Calculated properties

optB88-vdW on rev-vdW-DF2 geometries predicts that an ordered monolayer of the carboxylic acid C9H18O2 (R-COOH → RCOO* + ½ H2, R = octyl) on adsorbate-free Cu(100) surface (coverage 5.26 molecules nm⁻², 2 per surface cell) (remark: not checked against measurements) has a SAM formation energy per molecule vs the unfunctionalized surface and gas-phase precursor (negative if exothermic) of -1.92 eV.
PBEsol on HSE06 geometries gives the complex formed by F replacing O and F replacing O in α-quartz silicon dioxide in P3221, trigonal (charge -1, spin 1/2, about C1 symmetry, nucleus: Si with 1 F at 1.65 Å, 2 O at 1.70 Å and 1 Si at 2.35 Å, part of the defect and with the most spin) (remark: this charge is never the stable one; the isotropic part lacks core polarization) an A_iso(²⁹Si) of -542 MHz and an anisotropic ²⁹Si hyperfine constant b (A∥ = a + 2b) of -37.5 MHz.
LAK on r2SCAN geometries gives an O atom (bonded to 3 In and 1 Zn; 3.24 Å from the defect) at an O vacancy holding one H (charge +1; as H on metal; the missing O was bonded to 3 In and 1 Zn; nearest metals Zn at 1.8 Å, In at 2.1 Å, In at 2.3 Å, In at 2.6 Å and In at 3.4 Å) in a-In-Zn-O (cation ratio In:Zn = 2:1) (remark: such values missed their lab check; a learned potential made the glass) a nuclear quadrupole coupling constant C_Q of ¹⁷O of 3.01 MHz.
optB88-vdW//r2SCAN+rVV10 predicts that the reaction Hf(OtBu)4 → Hf(OtBu)3* + OtBu* (with further changes of bonds; Hf(OtBu)4 = tetrakis(tert-butoxo)hafnium) on Cu2O(100) with 5.6 bridging OH per nm² (a model of copper's native oxide) (1.43 nm² cell) (remark: r2SCAN+rVV10 missed its lab check on barriers; crowded by its periodic images) has an apparent activation energy relative to the separated reactants of -0.73 eV.
DFT (r2SCAN) predicts that an In atom (bonded to 6 O at 2.12 to 2.25 Å) in a-InGaZnO (In:Ga:Zn = 2:3:1) (defect-free, melt-quenched sample 1) (remark: such values missed their lab check, which had only other elements; a learned potential made the glass) has a ¹¹⁵In NMR quadrupolar coupling parameter C_Q of 132 MHz and an electric field gradient asymmetry parameter of 0.55.
r2SCAN on r2SCAN+rVV10 geometries gives an O atom (bonded to H and C, and to Ru of the surface; donating an H bond to O) of intact adsorbed hexafluoroacetylacetone (enol) on bare Ru(0001) slab (θ = 0.99 nm⁻²) a net Bader charge of the oxygen atom in the ground state of -1.16 e, a net Bader charge of the core-ionized oxygen atom, core-hole charge included of -0.77 e and a core-hole-induced increase in the adsorbate's Bader electron count (overestimates CT) of 0.66.
rev-vdW-DF2 with HSE06 band edges gives As replacing Sb in zinc-blende gallium(III) antimonide (μ_i = μ_i(pure element) for every species) (remark: an unsure finite-size correction; not checked against measurements) a formation energy for E_F in the middle of the band gap of -0.38 eV and a ground-state defect charge for E_F − E_V = E_g/2 of 0.00 e.
PBEsol ΔSCF on r2SCAN+rVV10 geometries predicts that a Cl atom (in Cl3Zr; bonded to Zr, and to Hf of the surface; Cl-Zr 2.61 Å, Cl-surface Hf 2.71 Å) of the adsorbed product of the step O-H* + ZrCl4 → O-ZrCl3* + HCl on hydroxylated monoclinic HfO2(-111), with 2.3 terminal OH and 2.3 bridging OH per nm² (coverage 0.76 per nm²) (remark: not checked against measurements; the product may have lower forms) has a Cl 2p3/2 core-level shift (CLS) from the line of Cl bound to Zr in gas-phase ZrCl4 of -2.49 eV.
r2SCAN-D4//ωB97X-D3(BJ) gives the gas-phase dissociative ionization e⁻ + AuMe(CNMe) → Au(CNMe)⁺ + CH3 + 2 e⁻ (CNMe: methyl isocyanide) (remark: not checked against measurements) a thermodynamic energy threshold E_thr at 0 K of 9.90 eV.
ωB97M(2)//PBE0-D3(BJ) gives the gas-phase reaction TaCp(CO)4 → Ta(CO)4 + Cp (remark: not checked against measurements) a ΔH_298K of reaction of 554.6 kJ mol⁻¹.
PBEsol on r2SCAN+rVV10 geometries gives anatase-type TiO2 with Ti-site co-doping by 1 Mg and 2 Ta per 8 formula units (lowest-energy configuration found, zero stress, space group Cm, ideal anatase axes with a ≤ b) (remark: this method missed its lab check) a high-frequency dielectric constant along a of 5.98, an ε_∞ (E ∥ b) of 5.96 and an optical permittivity ε_∞ along c of 5.41.
ωB97M-V//r2SCAN+rVV10 predicts that the reaction Mo(CO)6 → Mo(CO)5* + CO at a full inhibitor layer of butylamine (bound by BuNH2 + OH* → C4H10N* + H2O; 3.6 per nm²) on amorphous Al2O3 with 7.2 OH/nm² (1.11 nm² periodic slab model) (remark: not checked against measurements; an unconfirmed saddle; one patch of a glass that a learned potential made; the slab has a lower form) has an apparent activation energy relative to the separated reactants of 0.72 eV and an activation barrier from the adsorbed state of 1.34 eV.
detailed balance with unit sticking on optB88-vdW//rev-vdW-DF2 predicts that CH3F adsorbed on the Si-terminated (10-11) surface of hexagonal MoSi2 (remark: the same calculation in rev-vdW-DF2 missed its lab check on binding energies) has a log10(k_des/s⁻¹) at 200 °C of 11.5, a log10(k_des/s⁻¹) at 300 °C of 11.8 and a log10(k_des/s⁻¹) at 400 °C of 12.0.
CCSD(T)//ωB97X-D3(BJ) gives gaseous ZrI2 (name: zirconium diiodide) (remark: not checked against measurements; probably a little low, as the bonds to iodine come out too short) an electron affinity at the fixed neutral geometry of 1.58 eV.
ωB97M-V/SMD//B3LYP-D4 with 12 explicit outer waters plus a DLPNO-CCSD(T) correction found without them gives the aqueous equilibrium [Zn(H2O)6]²⁺ + NO2⁻ ⇌ [Zn(NO2)(H2O)4]⁺ + 2 H2O (ligand, in any protonation state: nitrite) (remark: the same calculation in ωB97M-V/SMD missed its lab check; the method's mean absolute error on like measurements is 2.3 log units) a binding constant expressed as log10 K at 25 °C of 5.0.
r2SCAN-D4//ωB97X-D3(BJ) predicts that the reactant complex of the gas-phase addition MoO2(acac)2 + HCl → MoO(acac)2(OH)Cl (singlet; acac: acetylacetonate) (remark: not checked against measurements) has a H − H(separated reactants) at 298 K of -34.3 kJ mol⁻¹.
DFT-PBEsol gives a substitutional Nb impurity in cubic diamond (carbon) (relaxed off-site Nb configuration, +1 charge state) (remark: from a small supercell, whose images affect the defect strongly) an on-site spring constant k_min of niobium in the most compliant direction of 32.9 eV/Å², an intermediate principal on-site spring constant k_mid of niobium of 67.0 eV/Å² and a Nb self-force constant along the stiffest principal axis of 67.0 eV/Å².
scalar-relativistic Hartree-Fock predicts that a neutral K atom interacting with a neutral W atom in vacuum (for the lowest-energy unrestricted determinant found) (remark: unlike r2SCAN's) has a net number of unpaired spins at a separation of 1 Å of 3, a net number of unpaired spins at a separation of 1.1 Å of 3, a net number of unpaired spins at a separation of 1.4 Å of 5, a net number of unpaired spins at a separation of 1.5 Å of 5 and a net number of unpaired spins at a separation of 1.6 Å of 5.
DFT (r2SCAN) gives an In atom (neighbours O at 2.07, 2.07, 2.11, 2.16 and 2.23 Å; nearest metal In at 3.21 Å; 4.39 Å from the defect) at an O vacancy holding one H (charge 0; as H on metal; the missing O was bonded to 3 In and 1 Ga; nearest metals Ga at 1.6 Å, In at 2.3 Å, In at 2.5 Å, In at 3.6 Å and Ga at 3.8 Å) in amorphous In-Ga-Zn oxide (In:Ga:Zn = 3:1:1) (remark: a learned potential made the glass; it may ionize in a larger cell; this form is never the stable one in HSE06) a N_s↑ − N_s↓ in the atom's PAW sphere of 0.005 electrons, a p contribution to the atom's net spin in its projector augmented-wave (PAW) sphere of 0.001 electrons and a d contribution to the atomic spin moment inside the PAW sphere of 0.001 electrons.
r2SCAN on HSE06 geometries predicts that a nitrogen–aluminum divacancy in wurtzite aluminium nitride (charge -1, spin 1/2, about Cs symmetry, nucleus: Al with 4 N at 1.88 to 1.90 Å, 3.02 Å from the atom with the most spin, mean of 2 alike) has a ²⁷Al nuclear quadrupole coupling constant (NQCC) of -2.17 MHz and an atomic spin population (Voronoi partitioning) of 0.003 electrons.
LC-ωPBE-D3(BJ)/SMD//B3LYP-D4 gives the aqueous cleavage of the Si-N bond of Si(NH2)F2-NH2 (a cluster model of silicon nitride) by OH⁻ (3 further explicit waters, etchant at 1 mol/L, associative path) (remark: this method missed its lab check) a relative Gibbs energy of the pre-reactive complex (25 °C, separated reactants as zero) of 38.6 kJ mol⁻¹, a G_rel of the Si–O bond-forming, H-transfer transition state TS1 (25 °C, zero at separated reactants) of 48.5 kJ mol⁻¹, a Gibbs free energy of the first intermediate (adduct) relative to the separated reactants at 25 °C of -32.5 kJ mol⁻¹, a Gibbs free energy of the second transition state (H transfer) relative to the separated reactants at 25 °C of -13.8 kJ mol⁻¹, a ΔG(IM2) relative to isolated reactants (adduct, T = 25 °C) of -21.2 kJ mol⁻¹ and a ΔG(TS3, Si–N cleavage + H transfer) vs. separated reactants at 25 °C of -8.9 kJ mol⁻¹.
PBE0-D3(BJ) predicts that the gas-phase reaction ZnH(NMe2) → Zn + HNMe2 (remark: not checked against measurements) has a ΔH_298K for the reaction of -6.0 kJ mol⁻¹ and a ΔS_rxn at 298 K and 1 bar of 110 J/(mol K).
r2SCAN+rVV10 gives the reaction O-H* + InMe3 → O-InMe2* + CH4 (first ligand exchange) on bixbyite-structure In2O3(111) surface hydroxylated with 3.4 bridge-bonded OH per nm² (1.78 nm² simulation cell) a zero-point vibrational energy (ZPVE) correction to the barrier height, measured from the adsorbed state of -0.14 eV, a zero-point energy correction to the transition-state energy relative to the separated reactants of -0.12 eV, a ZPE correction to the adsorption energy of the unreacted adsorbed state of 0.02 eV and a zero-point energy correction to the reaction energy from the separated reactants to the separated products of -0.03 eV.
RPBE gives the Σ53 (6-41)[11-2] symmetric tilt grain boundary in bcc Mo (remark: not checked against measurements) a work of separation into two free surfaces of 3.78 J m⁻².
r2SCAN+rVV10 gives a surface O atom (bonded to 2 Zn, and to Si of the adsorbate; 0.6 Å below the adsorbate-free surface's top heavy atom) beside reacted Si(OEt)4 (split into C6H15O3Si (on O and Zn) and C2H5O (on Zn)) on bare a-InGaZnO4 (θ = 0.86 nm⁻²) (remark: one small patch, and a learned potential made the glass; other products may be lower) a shortest O–Zn bond of 1.97 angstrom, an O-Zn bond length (max) of 2.00 angstrom and an O(surface)-Si(adsorbate) bond distance of 1.61 angstrom.
rev-vdW-DF2 gives the surface reaction Rh(CH2CHCH2)(CO)2(ads) + H(ads) → Rh(CO)2(ads) + CH3CHCH2(ads) on the Si-terminated (011) surface of MnP-type RhSi (lattice parameters b < a < c) (remark: this method missed its lab check; only an estimate, as no saddle converged) an activation energy relative to the separately adsorbed reactants of 0.38 eV.
r2SCAN-D4/SMD//B3LYP-D4 with no outer waters predicts that the aqueous conversion of [VO(OH)(H2O)4]⁺ (distorted octahedral, doublet) to [VO(OH)(H2O)3]⁺ (trigonal bipyramidal, doublet) (balanced by liquid water) (remark: not checked against measurements) has a ΔG⦵ at 25 °C of 0.8 kJ mol⁻¹.
r2SCAN + Boltzmann transport with electron-phonon scattering gives niobium gallium carbide MAX phase (remark: this method missed its lab check on Hall coefficients for a constant mean free path; so anisotropic that a polycrystal's value can lie far from the mean) a 295 K ordinary Hall coeff. (low field, B along a, − for electrons, + for holes) of -3.49 ×10⁻¹⁰ m³/C, an initial slope dρ_H/dB of the ordinary Hall resistivity at 295 K for B ∥ c (negative if electron-like) of 0.069 ×10⁻¹⁰ m³/C, an orientation-averaged normal Hall coefficient at 295 K (low field, negative for n-type conduction) of -2.30 ×10⁻¹⁰ m³/C and a phonon-limited Hall mobility at 295 K from direction-averaged transport coefficients of 9.7 cm² V⁻¹ s⁻¹.
DD-RSH-CAM predicts that Pt on Ge's site in zinc-blende GeSi in F-43m (remark: a charge may not be stable) has a lowest thermodynamically stable charge state of -2 e.
DFT (r2SCAN) predicts that an O atom (bonded to 3 In and 1 Ga; to 2 In, 1 Ga and 1 Zn without the defect; 2.73 Å from the defect) at interstitial H (charge -1; as H on metal; nearest metals Zn at 1.7 Å, Zn at 1.8 Å, In at 2.6 Å, In at 2.9 Å and Ga at 3.0 Å) in amorphous In-Ga-Zn oxide (In:Ga:Zn = 5:1:6) (remark: not checked against measurements; a learned potential made the glass; usually not the lowest form at this charge; without the cell's charged background, about 0.2 eV higher per unit of positive charge; with the core hole its sign may differ) has an initial-state O 1s binding energy relative to the average for oxygen in the defect-free film of 0.13 eV and a defect-induced initial-state shift in the O 1s binding energy of the same atom of -0.27 eV.
scalar-relativistic CCSD(T) predicts that a neutral In atom interacting with a neutral Ir atom in vacuum (lowest state found, E(AB) − E(A) − E(B)) (remark: not checked against measurements; lacks spin-orbit coupling, which matters here) has an interaction energy at a separation of 1.8 Å of 6.735 eV, an interaction energy at a separation of 2 Å of 0.626 eV, an interaction energy at a separation of 2.2 Å of -1.692 eV and an interaction energy at a separation of 2.4 Å of -2.467 eV.
r2SCAN+rVV10 gives the removal of one surface atom as Al(g) on initially bare Al(111), after adsorbing 7.3 S per nm² (0.83 nm² cell) (remark: not checked against measurements; a rebuilt layer, which a real surface needn't reach; an upper bound) a ΔE_rem (minimum over sites found, any ligands supplied by the surface) of 4.02 eV.